{"compound": "ZrCoGa2", "space_group": "I4mm", "method": "r²SCAN", "remark": "the magnetic order is undecided", "magnetic moment [μB per atom]": 0.00}